Calculated properties

According to a mean-field microkinetic model on RPBE//rev-vdW-DF2 (worse than guessing on published processes), thermal ALD of Ru on Ru(101̄5) using Ru(acac)3 and O₃ (doses: 10 Pa for 2 s then 100 Pa for 10 s, with 5 s purges, acac: acetylacetonate) (remark: this model missed its lab check; every site acts as a step edge in the model; the precursor already loosens a ligand as it lands; the model has no sink for the precursor's carbon, so any that stays limits growth; saturation is unsure, as dense layers rebuild the surface; no growth of Ru, with solid RuO2 favoured; that may be false, as this functional puts deposition too far uphill) has a net Ru atom uptake per ALD cycle at 100 °C of 0.00 atoms/nm².